triclinic CsAg2MnCl6 (P-1, #2) by hybrid DFT (HSE06) => computed least direct gap 0.09 eV
orthorhombic Cs2As3 (Fmmm, #69) by hybrid DFT (HSE06) => computed least direct gap 1.00 eV, computed band gap with spin-orbit coupling 0.91 eV
orthorhombic NaSrPO4 (Pnma, #62) by DFT (r2SCAN) => computed least direct gap 5.38 eV
rhombohedral LaInO3 (R-3c, #167) by hybrid DFT (HSE06) => computed least direct gap 4.45 eV, computed band gap with spin-orbit coupling 4.44 eV
Ag3SbBr2Cl6 (C2/m) by hybrid DFT (HSE06) => computed least direct gap 1.19 eV, computed band gap with spin-orbit coupling 1.13 eV, computed least direct gap with spin-orbit coupling 1.18 eV
Sr2CaAs2 (P-3m1) by hybrid DFT (HSE06) => computed least direct gap 1.23 eV, computed band gap with spin-orbit coupling 1.09 eV
orthorhombic Ba4BiInO8 (Cmmm, #65) by hybrid DFT (HSE06) => computed least direct gap 2.88 eV, computed band gap with spin-orbit coupling 2.68 eV, computed least direct gap with spin-orbit coupling 2.90 eV
Sr3CrN4 (Pbca) by hybrid DFT (HSE06) => computed least direct gap 2.56 eV, computed band gap with spin-orbit coupling 2.56 eV
orthorhombic Ce(AsO4)F (Pnma, #62) by hybrid DFT (HSE06) => computed least direct gap 3.26 eV, computed band gap with spin-orbit coupling 3.17 eV, computed least direct gap with spin-orbit coupling 3.17 eV
cubic LiThPdIn (F-43m, #216) by hybrid DFT (HSE06) => computed least direct gap 0.51 eV, computed band gap with spin-orbit coupling 0.18 eV, computed least direct gap with spin-orbit coupling 0.26 eV
orthorhombic NaCuZrSe2S (Cmcm, #63) by DFT (r2SCAN) => computed least direct gap 0.59 eV
triclinic Li8Mn2Pa2O11 (P1, #1) by hybrid DFT (HSE06) => computed least direct gap 2.95 eV, computed band gap with spin-orbit coupling 2.71 eV